Computed values

* CoFeNi2 in P4/mmm, No. 123: HSE06 bulk modulus 164 GPa
* InMg7 in Fm-3m, No. 225: r²SCAN bulk modulus 42 GPa
* F3Li2Rb in Immm, No. 71: HSE06 bulk modulus 48 GPa
* MoTe8TiW2 in Pmm2, No. 25: rVV10 bulk modulus 39 GPa
* Cu3ScY2 in P4/mmm, No. 123: PBEsol bulk modulus 84 GPa
* TiPtO4 in I41md: SevenNet-l3i5 (machine-learned potential) bulk modulus 224 GPa
* AgCuPt2 in P4mm, No. 99: PET-OMAD-S (machine-learned potential) bulk modulus 187 GPa
* Ba2HfZrN4 in I-4: PBEsol bulk modulus 87 GPa
* NaHg2GaTe4 in I-42m: PBEsol bulk modulus 33 GPa
* Pd3RhZn4 in P4/mmm, No. 123: HSEsol bulk modulus 176 GPa
* Cd2MgO5Zn2 in Imm2, No. 44: r²SCAN bulk modulus 126 GPa
* B3GaN4 in P-43m, No. 215: PBEsol+D4 bulk modulus 322 GPa
* AlAs3In4Sb2 in Imm2, No. 44: PET-OMat-S (machine-learned potential) bulk modulus 46 GPa
* AgSnZr2 in I4/mmm, No. 139: MACE-MPA-0 (machine-learned potential) bulk modulus 106 GPa
* Ag3BiSe4 in I-42m, No. 121: PBEsol bulk modulus 55 GPa
* Au2Ni in I4/mmm, No. 139: BEEF-vdW bulk modulus 129 GPa